| Crystal | Symmetry | Case | Method | Remark | Result | measured |
|---|---|---|---|---|---|---|
| Au7 Pd4 | P-1, no. 2 | - | DFT-r2SCAN | - | lattice constant a 4.945 Å; lattice constant b 4.966 Å; lattice constant c 7.578 Å; density 16.43 g/cm³; mean distance to the nearest neighbour 2.837 Å; shortest distance between two atoms 2.818 Å | - |
| R-Nb2O5 | C2/m | (010) surface, 7.6 Å film | HSE03 | - | ionization energy 7.4 eV | Nb2O5 (phase not stated): ionisation energy 7.79 eV |
| Ga1 Y1 Zn2(10-10) surface | P63/mmc, no. 194 | 11.1 Å film | DFT-r2SCAN | - | calculated band gap 0.0 eV | - |
| TiCoGe | P63mc | (10-10) surface, 3.4 Å film | DFT (LDA) | - | density of states within about 0.2 eV of the Fermi level 1.528 states/eV per atom; spin polarisation near the Fermi level -18.01 %; largest spin moment on one atom 1.030 μB | - |
| SrAgBi | R-3m | (11-20) surface, 7.5 Å film | BLYP | doubtful: it includes the strain energy of another functional's geometry | surface energy 0.5 J/m2 | - |
| yttrium orthoaluminate | Imma, no. 74 | - | DFT-r2SCAN | - | mean electron mass 0.77 m_e | - |
| Al1 Co2 Ta1 | Fm-3m, no. 225 | - | EAM (force field) | - | volume 14 Å³/atom | - |
| RbAgO2 | C2/c | (100) surface, 9.8 Å film | DFT-PBEsol | - | electron affinity 4.7 eV | - |